DFT results

crystal & space group & system & method & result & lab value \\
\hline
cubic Li$_{2}$O & Fm$\bar{3}$m & - & r2SCAN meta-GGA & energy above hull 0.0 meV/atom; cohesive energy 3.98 eV/atom; density 2.08 g/cm³ & cohesive energy = 4.16 eV per atom, density = 2013 kg/m³ (298 K) \\
orthorhombic RbBi$_{3}$S$_{5}$ & Pnma & T = 300 K & r2SCAN+rVV10 & median free path (heat carriers) 8.5 nm; median speed (heat carriers) 1.2 km/s; median lifetime (heat carriers) 7.2 ps & - \\